Simulation summary

With ωB97M-V//ωB97X-D3(BJ), we obtain for gaseous SiMe3(NHMe) (name: trimethyl(methylamino)silane) a N 2p share of the orbital emptied by vertical ionization of 70 %, a C 2p share of the orbital emptied by vertical ionization of 15 %, a H 1s share of the orbital emptied by vertical ionization of 10 % and a root-mean-square radius of the orbital emptied by vertical ionization of 1.7 Å.
With ωB97M-V//ωB97X-D3(BJ), we obtain for gaseous NHBr (name: bromohydridonitrogen) a N 2p share of the orbital emptied by vertical ionization of 64 %, a Br 4p share of the orbital emptied by vertical ionization of 36 % and a root-mean-square radius of the orbital emptied by vertical ionization of 1.4 Å.
With ωB97M-V//ωB97X-D3(BJ), we obtain for gaseous GeCl3(Me-amd) (name: trichloro(N,N'-dimethylacetamidinato)germane) a N 2p share of the orbital emptied by vertical ionization of 83 %, a H 1s share of the orbital emptied by vertical ionization of 11 % and a root-mean-square radius of the orbital emptied by vertical ionization of 1.8 Å.
Calculations on gaseous ClCN (name: cyanogen chloride) with ωB97M-V//ωB97X-D3(BJ) yield a N 2p share of the orbital emptied by vertical ionization of 41 %, a Cl 3p share of the orbital emptied by vertical ionization of 40 %, a C 2p share of the orbital emptied by vertical ionization of 16 % and a root-mean-square radius of the orbital emptied by vertical ionization of 1.6 Å.
With ωB97M-V//ωB97X-D3(BJ), we obtain for gaseous InMe2(NiPr2) (name: (diisopropylamido)dimethylindium) a N 2p share of the orbital emptied by vertical ionization of 73 %, a C 2p share of the orbital emptied by vertical ionization of 13 %, a In 5p share of the orbital emptied by vertical ionization of 6 % and a root-mean-square radius of the orbital emptied by vertical ionization of 1.6 Å.
With ωB97M-V//ωB97X-D3(BJ), we obtain for gaseous ZrF4(NH3) (name: amminetetrafluorozirconium) a N 2p share of the orbital emptied by vertical ionization of 55 %, a F 2p share of the orbital emptied by vertical ionization of 37 %, a N 2s share of the orbital emptied by vertical ionization of 4 % and a root-mean-square radius of the orbital emptied by vertical ionization of 1.9 Å.
Calculations on gaseous BMe2(NCO) (name: (isocyanato)dimethylborane) with ωB97M-V//ωB97X-D3(BJ) yield a N 2p share of the orbital emptied by vertical ionization of 35 %, a C 2p share of the orbital emptied by vertical ionization of 33 %, a O 2p share of the orbital emptied by vertical ionization of 18 %, a B 2p share of the orbital emptied by vertical ionization of 6 % and a root-mean-square radius of the orbital emptied by vertical ionization of 2.0 Å.
Calculations on gaseous GeH2(NH2)2 (name: diaminogermane) with ωB97M-V//ωB97X-D3(BJ) yield a N 2p share of the orbital emptied by vertical ionization of 90 %, a H 1s share of the orbital emptied by vertical ionization of 7 % and a root-mean-square radius of the orbital emptied by vertical ionization of 1.8 Å.